Formula & Space group & Method & Calculated bandgap energy [eV] & experimental value \\
\hline
NaBaScBr6 & P-31c, trigonal & DFT-HSE06 & 4.71 & - \\
C36H28CuN2O2 & P-1, triclinic & DFT-HSE06 & 2.80 & - \\
BaMg5Si3 & Cmcm, orthorhombic & DFT-HSE06 & 0.06 & - \\
Sr3GeO5 & P4/ncc, tetragonal & DFT-HSE06 & 4.63 & - \\
C3H14AgClN6OS3 & P-1, triclinic & r²SCAN+rVV10 & 3.24 & - \\
Ca2Ag3USe6 & C2/m & r²SCAN+rVV10 & 0.86 & - \\
Y3Ag4In2 & C2/m, monoclinic & DFT-r2SCAN & 0.00 & - \\
ScTi3Co2 & Pmc21, orthorhombic & DFT-r2SCAN & 0.00 & - \\
Cs2KSbBr6 & P21/c, monoclinic & r²SCAN+rVV10 & 3.21 & - \\
Sr3ZnIrO6 & C2/c, monoclinic & DFT-HSE06 & 1.41 & - \\
Pb3IrO7 & Cmcm & DFT-HSE06 & 0.72 & - \\
FrAuBr2Cl & I4/mmm, tetragonal & r²SCAN+rVV10 & 0.51 & - \\
monoclinic Sr2CdWO6 & - & GW (G0W0@r²SCAN) & 5.17 & - \\
K3YSb2O6 & P-3m1, trigonal & DFT-HSE06 & 3.86 & - \\
BaNbO2N & P4/mmm & DFT-HSE06 & 1.05 & BaNbO2N (perovskite, Pm-3m): band gap = 1.7 eV \\
ScInCrCl6 & C2 & r²SCAN+U+rVV10 & 1.51 & - \\
La2Cu(SeO3)4 & P21/c, monoclinic & DFT-HSE06 & 4.15 & - \\
Zr6Co2Ru & Immm, orthorhombic & DFT-r2SCAN & 0.00 & - \\
Cs4GaCl5 & I4, tetragonal & DFT-HSE06 & 4.80 & - \\
GaTeSe2 & P1, triclinic & DFT-HSE06 & 1.42 & - \\
SrBi2S4 & Pnma, orthorhombic & r²SCAN+rVV10 & 1.84 & - \\
NiMn2Te4 & C2/m, monoclinic & DFT-HSE06 & 0.00 & - \\
CuTe2Se2 & C2/c & DFT-HSE06 & 0.00 & - \\
SrAl4Te7 & Pmn21, orthorhombic & DFT-HSE06 & 2.42 & - \\
AlTi2V2S8 & Imm2, orthorhombic & DFT-HSE06 & 1.01 & - \\
MgAuAs & F-43m, cubic & DFT-HSE06 & 0.00 & - \\
Cd2PbSiAs4 & I-4 & r²SCAN+rVV10 & 0.11 & - \\
CaAgF5 & P21/c & DFT-r2SCAN & 0.79 & - \\
Ti3Fe2Pd2As4 & Pm, monoclinic & DFT-HSE06 & 0.00 & - \\
Ba2Cu3O4I2 & I4/mmm, tetragonal & DFT-r2SCAN & 0.00 & - \\
V5Cr4Au & P4/mmm, tetragonal & DFT-r2SCAN & 0.00 & - \\
AgIrS2 & P21/m, monoclinic & DFT-HSE06 & 1.81 & - \\